Simulation summary

We ran MACE-MPA-0 (machine-learned potential) on rhombohedral Cd₂Al₂O₅ (No. 160) and found that its C44 is 26.65 GPa, its Poisson's ratio (Hill) is 0.393, its longitudinal wave speed cL in a polycrystal is 5.707 km s⁻¹, its vt (polycrystal) is 2.397 km s⁻¹ and its Debye temperature (elastic) is 351.6 K.

When tetragonal CoIr₄Zn (No. 123) is calculated with PET-OMat-S (machine-learned potential), the C44 is 108.9 GPa, the Poisson's ratio (Hill) is 0.278, the longitudinal wave speed cL in a polycrystal is 4.795 km s⁻¹, the vt (polycrystal) is 2.658 km s⁻¹ and the Debye temperature (elastic) is 366.6 K.

When tetragonal V₅RhAl₂ (No. 115) is calculated with MACE-MPA-0 (machine-learned potential), the C44 is 47.84 GPa, the Poisson's ratio (Hill) is 0.312, the longitudinal wave speed cL in a polycrystal is 6.023 km s⁻¹, the vt (polycrystal) is 3.146 km s⁻¹ and the Debye temperature (elastic) is 437.1 K.

We ran SevenNet-l3i5+D3(BJ) (machine-learned potential) on tetragonal In₄GaP₅ (No. 82) and found that its C44 is 41.36 GPa, its Poisson's ratio (Hill) is 0.260, its Vickers hardness (empirical model) is 5.312 GPa, its longitudinal wave speed cL in a polycrystal is 4.825 km s⁻¹, its vt (polycrystal) is 2.748 km s⁻¹ and its Debye temperature (elastic) is 313.6 K.

When VMoNi8 (P4/m) is calculated with SevenNet-0 (machine-learned potential), the C44 is 91.02 GPa, the Poisson's ratio (Hill) is 0.366, the longitudinal wave speed cL in a polycrystal is 5.543 km s⁻¹, the vt (polycrystal) is 2.549 km s⁻¹ and the Debye temperature (elastic) is 380.5 K.

We ran PET-OMat-S (machine-learned potential) on NbAu3Zn2 (P4/mmm) and found that its C44 is 56.66 GPa, its Poisson's ratio (Hill) is 0.374, its longitudinal wave speed cL in a polycrystal is 3.583 km s⁻¹, its vt (polycrystal) is 1.608 km s⁻¹ and its Debye temperature (elastic) is 211.2 K.

We ran EAM (force field) on rhombohedral CoPtAl₆ (No. 160) (remark: doubtful: it relaxed to a cell whose proportions differ from the given one's by over 8%) and found that its C44 is 30.50 GPa, its Poisson's ratio (Hill) is 0.309, its longitudinal wave speed cL in a polycrystal is 4.669 km s⁻¹, its vt (polycrystal) is 2.454 km s⁻¹ and its Debye temperature (elastic) is 327.3 K.

When tetragonal TiZnMg₂ (No. 123) is calculated with SevenNet-l3i5 (machine-learned potential), the C44 is 40.60 GPa, the Poisson's ratio (Hill) is 0.312, the longitudinal wave speed cL in a polycrystal is 5.204 km s⁻¹, the vt (polycrystal) is 2.720 km s⁻¹ and the Debye temperature (elastic) is 343.9 K.